| compound | functional | remark | migration barrier for Cl by vacancies in all three directions [eV] |
|---|---|---|---|
| ordered inverse spinel Li2FeCl4 | a search for hops corrected by DFT (r²SCAN+U+rVV10 and a learned potential, which alone relaxed some or all structures) | here with no correction for the supercell's size | 0.717 |